Ta12GaBi3O36 (space group Cm), spin-paired calculation | r2SCANh | atomic volume 13 Å³/atom
HfZrIr (space group Fmmm), (120) surface | DFT-r2SCAN | work function φ 3.8 eV
ScZrN2 (space group P63/mmc), neutral N vacancy, N-rich | DFT-r2SCAN | formation enthalpy 3.9 eV
pyrochlore lutetium dititanate (space group Fd-3m) | an optimally tuned hybrid with spin-orbit coupling | calculated bandgap 4.7 eV